According to PBEsol ΔSCF on r2SCAN+rVV10 geometries, a surface O atom (bonded to 2 Hf, and to C of the adsorbate; 0.1 Å above the adsorbate-free surface's top heavy atom) beside intact adsorbed CoCp(CO)2 on bare monoclinic HfO2(-111) (coverage 0.76 per nm²) (remark: its lab check passed, but had no case like this) has an O 1s binding energy (referenced to the vacuum level of the adsorbate-free surface, calibrated to one measured line) of 536.75 eV and a ΔBE(O 1s) vs. the substrate peak of 1.10 eV. According to HSE06 ΔSCF on r2SCAN+rVV10 geometries, a surface O atom (bonded to H and Si, and to Ru of the adsorbate; donating an H bond to O; 1.6 Å below the adsorbate-free surface's top heavy atom) beside the adsorbed product of the step O-H* + O-Ru(EtCp)* → (O)2Ru* + EtCpH (earlier: Ru(EtCp)(dmpd) binds at O-H and loses dmpd as Hdmpd; dmpd = 2,4-dimethylpentadienyl) on am-SiO2 with a surface OH concentration of 4.1 per nm² (adsorbed at an areal density of 0.69/nm²) (remark: its lab check passed, but had no case like this; one small patch, and a learned potential made the glass; the surface is metastable, as it has a lower form; the product may have lower forms) has an O 1s binding energy (referenced to the vacuum level of the adsorbate-free surface, calibrated to one measured line) of 538.39 eV and a ΔBE(O 1s) vs. the substrate peak of 0.22 eV. According to HSE06 ΔSCF on r2SCAN+rVV10 geometries, a surface O atom (bonded to 3 Al, and to S of the adsorbate; level with the adsorbate-free surface's top heavy atom) beside intact adsorbed SF4 on pristine α-Al2O3(0001) (adsorbed at an areal density of 0.73/nm²) (remark: its lab check passed, but had no case like this; partly dissociated, with a bond stretched by over 18%; at best metastable, as a reacted form is lower) has an O 1s binding energy (referenced to the vacuum level of the adsorbate-free surface, calibrated to one measured line) of 536.46 eV and a ΔBE(O 1s) vs. the substrate peak of 1.22 eV.